Computed values

With r²SCANh, we obtain for TiVO4 in No. 20 a computed energy gap of 1.45 eV.

Calculations on LiYAsH in No. 129 with hybrid DFT (HSE06) yield a computed energy gap of 1.09 eV.

With r²SCAN+rVV10, we obtain for NaAu4F5 in No. 87 a computed energy gap of 0.00 eV.

With GW (G0W0 from HSE06), we obtain for scandium oxysulfide in No. 194 a computed energy gap of 4.13 eV.

Calculations on MgCd2ZnTe4 in No. 82 with HSE06+D3 yield a computed energy gap of 2.28 eV.

Calculations on K3AuSn4 in No. 59 with DFT (r2SCAN) yield a computed energy gap of 0.66 eV.

Calculations on Rb2S in Pnma with DFT (r2SCAN) yield a computed energy gap of 2.58 eV.

With r²SCAN+U, we obtain for A-site-ordered perovskite LaMn3Cr4O12 a computed energy gap of 1.87 eV.